{"formula": "single V adatom on a free-standing pristine 1T-SnS2 monolayer", "xc": "HSE06+rVV10 on r2SCAN+rVV10 geometries", "remark": "not checked against measurements; assumes that the spin changes freely", "permeation barrier across the sheet, referenced to the landing site [eV]": 2.45, "trans-sheet penetration energy barrier measured from the deepest adsorption or binding site [eV]": 4.50}
{"formula": "Rh on free-standing 1L h-BN with an H-passivated single-ring hexavacancy, one H on each of its 6 edge atoms", "xc": "rev-vdW-DF2 on r2SCAN+rVV10 geometries", "remark": "not checked against measurements; a trap on the path costs more to leave; leaving the opening costs more", "permeation barrier across the sheet, referenced to the landing site [eV]": 0.27}
{"formula": "one Ni atom on suspended single-layer 1H-MoTe2 containing one Mo vacancy", "xc": "r2SCAN+rVV10", "remark": "not checked against measurements; a trap on the path costs more to leave; assumes that the spin changes freely", "permeation barrier across the sheet, referenced to the landing site [eV]": 0.05}
{"formula": "single Zn adatom on suspended monolayer 1H (trigonal prismatic) MoS2 with one Mo site occupied by Re", "xc": "HSE06+rVV10 on r2SCAN+rVV10 geometries", "remark": "not checked against measurements", "permeation barrier across the sheet, referenced to the landing site [eV]": 3.95}
{"formula": "one Mo atom on defect-free freestanding single-layer 1H-WSe2", "xc": "HSE06+rVV10 on r2SCAN+rVV10 geometries", "remark": "not checked against measurements; a trap on the path costs more to leave; assumes that the spin changes freely", "permeation barrier across the sheet, referenced to the landing site [eV]": 1.40}
{"formula": "one Mo adatom on defective free-standing monolayer 1T-PtSe2 (one Pt vacancy)", "xc": "HSE06+rVV10 on r2SCAN+rVV10 geometries", "remark": "not checked against measurements; a trap on the path costs more to leave; leaving the opening costs more", "top-to-bottom penetration barrier (E_b) from the as-landed adsorbed state [eV]": 0.44, "bottom-to-top penetration barrier (E_b) from the as-landed adsorbed state [eV]": 3.37}
{"formula": "single Mn atom on unsupported 1H-phase WSe2 monolayer with a W vacancy and three of the Se atoms bonded to it also missing, cut from the upper face", "xc": "r2SCAN+rVV10", "remark": "not checked against measurements; leaving the opening costs more", "top-to-bottom penetration barrier (E_b) from the as-landed adsorbed state [eV]": 0.07, "bottom-to-top penetration barrier (E_b) from the as-landed adsorbed state [eV]": 0.03}
{"formula": "single Sb atom on Se-deficient freestanding monolayer 1T-PtSe2, with a closest pair of Se atoms removed from the top and bottom surfaces", "xc": "RPBE on r2SCAN+rVV10 geometries", "remark": "not checked against measurements; leaving the opening costs more", "permeation barrier across the sheet, referenced to the landing site [eV]": 1.59}
{"formula": "one V atom on free-standing pristine monolayer 1T-HfSe2", "xc": "r2SCAN+rVV10", "remark": "not checked against measurements", "permeation barrier across the sheet, referenced to the landing site [eV]": 2.24}
{"formula": "one Nb atom on free-standing graphene with a divacancy whose 4 rim atoms are replaced by N", "xc": "RPBE on r2SCAN+rVV10 geometries", "remark": "not checked against measurements; leaving the opening costs more", "permeation barrier across the sheet, referenced to the landing site [eV]": 0.92}
{"formula": "one B atom on free-standing monolayer h-BN with a divacancy", "xc": "RPBE-D3(0) on r2SCAN+rVV10 geometries", "remark": "r2SCAN+rVV10 missed the one such barrier measured; only between two bound sites, not for getting free; leaving the opening costs more; changing places with one of the sheet's atoms may be far easier; partly strain, at r2SCAN+rVV10's lattice constant", "activation energy for crossing the sheet from the site where it lands [eV]": 0.00}
{"formula": "single Ru atom on free-standing monolayer 1H-MoS2 with a V_MoS6 vacancy complex (one Mo and its six S neighbours missing)", "xc": "r2SCAN+rVV10", "remark": "not checked against measurements; the empty opening is metastable; the atom falls into the opening, which then holds it; leaving the opening costs more", "permeation barrier across the sheet, referenced to the landing site [eV]": 0.00}